Computed values

(100)-oriented tetragonal ScCoFeGe2 surface (space group I-4m2), 3.9 Å slab | PBEsol+DMFT | largest lasting moment of a d shell in the paramagnet: 1.450 μB | largest instantaneous moment of a d shell: 2.144 μB | mass enhancement of the quasiparticles: 2.558
triclinic MnAs2F12 (space group P-1), freestanding sheet, 2 monolayers | PBEsol+DMFT | largest lasting moment of a d shell in the paramagnet: 4.916 μB | largest instantaneous moment of a d shell: 4.925 μB
Co3Sn2 (space group R-3m), neutral Co-on-Sn antisite (6-fold site), 30-atom cell | PBEsol+DMFT (remark: doubtful: the result may have an error that comes from the set-up or the analysis) | largest lasting moment of a d shell in the paramagnet: 0.929 μB | largest instantaneous moment of a d shell: 1.688 μB
tetragonal IrCoZn (space group I4mm), cobalt-site iron (Fe(Co)), 1 out of 9 | PBEsol+DMFT | largest lasting moment of a d shell in the paramagnet: 1.628 μB | largest instantaneous moment of a d shell: 2.235 μB
hexagonal SmPdP (space group P63/mmc), palladium-site cobalt (Co(Pd)), 1 out of 8 | PBEsol+DMFT | largest lasting moment of a d shell in the paramagnet: 0.198 μB | largest instantaneous moment of a d shell: 1.412 μB
orthorhombic Hf2CrN3 (space group Immm) | PBEsol+DMFT | largest lasting moment of a d shell in the paramagnet: 2.376 μB | largest instantaneous moment of a d shell: 2.799 μB
orthorhombic NbWIr3Co3 (space group Amm2) | PBEsol+DMFT | largest lasting moment of a d shell in the paramagnet: 0.312 μB | largest instantaneous moment of a d shell: 1.716 μB
orthorhombic Ta2NbVN4 (space group Pmm2), neutral niobium-on-vanadium antisite defect (Nb(V)), 32-atom supercell | PBEsol+DMFT | largest lasting moment of a d shell in the paramagnet: 0.077 μB | largest instantaneous moment of a d shell: 1.677 μB
CuFeSb (space group R-3m), Li substituting for Cu (6-fold site), 1 in 8 | PBEsol+DMFT | largest lasting moment of a d shell in the paramagnet: 1.181 μB | largest instantaneous moment of a d shell: 2.048 μB
NiAs-type SnCu, tin-site palladium (Pd(Sn)), 1 out of 16 | PBEsol+DMFT | largest lasting moment of a d shell in the paramagnet: 0.011 μB | largest instantaneous moment of a d shell: 0.622 μB
tetragonal Hf2MnB2 (space group P4/mbm) | PBEsol+DMFT | largest lasting moment of a d shell in the paramagnet: 0.283 μB | largest instantaneous moment of a d shell: 1.853 μB | mass enhancement of the quasiparticles: 1.263
TiRuO4 (space group P21/c) | PBEsol+DMFT | largest lasting moment of a d shell in the paramagnet: 1.198 μB | largest instantaneous moment of a d shell: 1.859 μB | mass enhancement of the quasiparticles: 2.455
tetragonal NiAlS2 (space group I-42d), nickel-site platinum (Pt(Ni)), 25% Pt doping | PBEsol+DMFT | largest lasting moment of a d shell in the paramagnet: 0.882 μB | largest instantaneous moment of a d shell: 1.066 μB
orthorhombic Sc3FeC3 (space group Cmcm), neutral missing iron atom (v(Fe)), 28-atom supercell | PBEsol+DMFT | largest lasting moment of a d shell in the paramagnet: 0.642 μB | largest instantaneous moment of a d shell: 1.779 μB
Ge3N4 (space group P31c), Nb substituting for Ge (site 2 of 2), 1 in 12 | PBEsol+DMFT | largest lasting moment of a d shell in the paramagnet: 0.832 μB | largest instantaneous moment of a d shell: 1.599 μB
cubic PtCo3Al4 (space group Im-3m) | PBEsol+DMFT | largest lasting moment of a d shell in the paramagnet: 0.364 μB | largest instantaneous moment of a d shell: 1.361 μB | mass enhancement of the quasiparticles: 1.687